Calculated properties

rVV10 predicts that Mg2SeI2 [P-3m1] has an atomic volume of 28.9 Å³/atom.